Calculated properties

Task: estimate the r2SCAN+rVV10 result for the (0001) surface of LiNbF6 (P-31c).
Answer: semilocal ionisation energy 11.05 eV and semilocal electron affinity 5.02 eV

Q: What does DFT (r2SCAN) give for the (001) surface of LiMgSn2Ta3WO16 (P-421m)?
A: The semilocal ionisation energy is 6.80 eV and the semilocal electron affinity is 3.43 eV.

Q: What does DFT (r2SCAN) give for the (01-12) surface of Ac2O3 (R-3c)?
A: The semilocal ionisation energy is 3.66 eV and the semilocal electron affinity is 0.15 eV.

Task: estimate the r2SCAN+rVV10 result for the (0001) surface of CaPb2ZnTe2O12 (P-3).
Answer: semilocal ionisation energy 8.41 eV and semilocal electron affinity 6.74 eV